DFT results

crystal, space group, case, method, result
damiaoite (In2Pt), -, "Mn_Pt center, 1/8 substitution", LAK, mean density of states in a window of roughly ±0.4 eV centred on EF 0.380 states/eV per atom; spin polarization near EF -4.17 %; net magnetic moment of the simulation cell (spin only) 3.641 Bohr magnetons; max. atomic spin moment ms 3.814 Bohr magnetons
monoclinic IrNiSe4, No. 12, "Te_Se center (next to 2 Ir and 1 Ni), 1/24 substitution", vdW-DF-cx, mean density of states in a window of roughly ±0.4 eV centred on EF 0.477 states/eV per atom
V2IrTe6, C2/m, -, MACE-MPA-0 (machine-learned potential), bulk modulus 58 GPa
alpha-tungsten diphosphide, -, "Sn_W center, 1/12 substitution", HSE03, mean density of states in a window of roughly ±0.4 eV centred on EF 0.288 states/eV per atom
Hf3ZrC4, Pm-3m, "neutral C vacancy (next to 4 Hf and 2 Zr), 32-atom cell", r2SCAN+SOC, mean density of states in a window of roughly ±0.4 eV centred on EF 0.174 states/eV per atom
LaAuGa2Al4, P4/mmm, "Hg substituting for Au, 12.5% Hg", DFT (r2SCAN), lattice parameter a 4.405 Å; cell length c 8.074 Å; average of the 8 shortest interatomic distances from the doping site 2.696 Å; lattice volume change on a per-atom basis 1.022 %
hexagonal Mn5Si3, No. 193, "Co_Mn center (15-fold site), 1/20 substitution", hybrid DFT (HSE06), mean density of states in a window of roughly ±0.4 eV centred on EF 0.310 states/eV per atom; spin polarization near EF -37.06 %; max. atomic spin moment ms 3.813 Bohr magnetons
trigonal CoH6K2Mg, No. 164, "(11-20) face, t_film = 11.5 Å", DFT-LDA, mean density of states in a window of roughly ±0.2 eV centred on EF 0.309 states/eV per atom
BaSrSeTe, R3m, "(11-20) surface, 11.6 Å film", HSEsol, ionisation energy 4.4 eV
tetragonal CsCu4S3, No. 123, "O_i⁰ center, 32-atom supercell, elemental reference states", DFT (PBEsol), energy of formation -1.0 eV
K2PbO3, Cmc21, "N substituting for O (next to 2 Pb), 1 in 18", SevenNet-0+D3(BJ) (machine-learned potential), substitution energy 4.5 eV
tetragonal InMg2Pt2Zn, No. 115, -, HISS, calculated band gap Eg 0.0 eV